First-principles data

We ran r²SCAN+D3(BJ)-ATM on a 2D sheet of AsS2 (space group C2, monoclinic) (3-layer) and found that its ionisation energy is 5.76 eV.

We ran DFT (r2SCAN) on Cd6Zn6S9Te2Se (space group P31m) and found that its atomic volume is 24.2 Å³ per atom.

We ran DFT (LDA) on C substituting for S (site 1 of 3) in GeS2 (space group Fdd2, orthorhombic) (1 out of 24) and found that its net spin magnetic moment per cell is 2 μB and its maximum site-projected spin moment is 1.685 μB.

When a neutral Au vacancy defect in Au3Ag (space group P6_3/mmc, hexagonal) (24-site supercell) is calculated with DFT (LDA), the average DOS within approximately ±0.4 eV of the Fermi level is 0.256 states/eV per atom.